{"formula": "YNiGe2", "sg": "Cmcm", "case": "(100) surface, 10.1 Å film", "xc": "PBEsol", "surface energy γ [J/m2]": 1.42}
{"formula": "Fe2PtPdNi2", "sg": "P4/mmm", "case": "(110) surface, 7.4 Å film", "xc": "PBEsol", "surface energy γ [J/m2]": 2.26}
{"formula": "Ti2CrAg(110)", "sg": "No. 123", "case": "d_slab = 8.5 Å", "xc": "PET-OMat-S (machine-learned potential)", "surface energy γ [J/m2]": 1.82}
{"formula": "BaAu2ZnIn(100)", "sg": "No. 119", "case": "d_slab = 9.0 Å", "xc": "vdW-DF-cx", "remark": "doubtful: it includes the strain energy of another functional's geometry", "surface energy γ [J/m2]": 1.02}
{"formula": "TiMo2NbC4", "sg": "C2/m", "case": "(010) surface, 4.6 Å film", "xc": "PBEsol", "surface energy γ [J/m2]": 3.25}
{"formula": "RhPt2Al3(110)", "sg": "No. 123", "case": "d_slab = 8.2 Å", "xc": "r2SCAN", "surface energy γ [J/m2]": 1.48}
{"formula": "SrTcO3", "sg": "C2/m", "case": "(100) surface, 12.2 Å film", "xc": "SOGGA", "remark": "doubtful: it includes the strain energy of another functional's geometry", "surface energy γ [J/m2]": 0.46}
{"formula": "Ga4NP3(11-20)", "sg": "No. 156", "case": "d_slab = 5.5 Å", "xc": "PET-OMat-S (machine-learned potential)", "surface energy γ [J/m2]": 0.56}
{"formula": "Y2LuScO6(010)", "sg": "No. 14", "case": "d_slab = 5.5 Å", "xc": "PBEsol", "surface energy γ [J/m2]": 1.39}
{"formula": "LuBiO3(100)", "sg": "No. 62", "case": "d_slab = 6.1 Å", "xc": "HISS+SOC", "remark": "doubtful: it includes the strain energy of another functional's geometry", "surface energy γ [J/m2]": 0.85}
{"formula": "Pt2AuGa2(100)", "sg": "No. 127", "case": "d_slab = 3.7 Å", "xc": "MS-B86bl", "remark": "doubtful: it includes the strain energy of another functional's geometry", "surface energy γ [J/m2]": 1.43}
{"formula": "Hf5RhSb2(100)", "sg": "No. 140", "case": "d_slab = 10.9 Å", "xc": "r2SCAN", "surface energy γ [J/m2]": 1.33}